First-principles data

Within r2SCAN, Mn3AuN (space group Pm-3m, cubic) is found to have a modulus of elasticity in shear of 91.4 GPa and a modulus of elasticity of 228 GPa.

ZrFe5Si3 (space group P21/m) was studied in r2SCAN, where its modulus of elasticity in shear equals 92 GPa and its modulus of elasticity equals 233 GPa.

Within r2SCAN, Sr3RhSn3 (space group C2/m) is found to have a modulus of elasticity in shear of 22 GPa and a modulus of elasticity of 57 GPa.

SrCaS2 (space group P4/mmm) was studied in r2SCAN, where its modulus of elasticity in shear equals 38 GPa and its modulus of elasticity equals 94 GPa.